HSE predicts that InIrO4 (P21/c) has a maximum magnitude of the atomic-sphere moment μ(Ir) of 0.80 μ_B and a maximum magnitude of the atomic-sphere moment μ(O) of 0.14 μ_B.
HSE predicts that TiNiIrGa (F-43m) has a maximum magnitude of the atomic-sphere moment μ(Ni) of 1.06 μ_B and a maximum magnitude of the atomic-sphere moment μ(Ti) of 0.12 μ_B.
HSE predicts that ZnRh3O6 (Cmmm) has a maximum magnitude of the atomic-sphere moment μ(Rh) of 0.81 μ_B.
HSE gives KCeP4O12 (P21/c) a maximum magnitude of the atomic-sphere moment μ(Ce) of 0.95 μ_B.
HSE gives CaNiCoF6 (P42nm) a maximum magnitude of the atomic-sphere moment μ(Co) of 2.66 μ_B and a maximum magnitude of the atomic-sphere moment μ(Ni) of 1.76 μ_B.
HSE predicts that Sr2La2Cr3MoO12 (C2/m) has a maximum magnitude of the atomic-sphere moment μ(Cr) of 2.40 μ_B and a maximum magnitude of the atomic-sphere moment μ(Mo) of 0.47 μ_B.
HSE predicts that AgCuScF6 (C2/c) has a maximum magnitude of the atomic-sphere moment μ(Cu) of 0.83 μ_B.
HSE predicts that Na3Cd2UO6 (C2/m) has a maximum magnitude of the atomic-sphere moment μ(U) of 0.89 μ_B.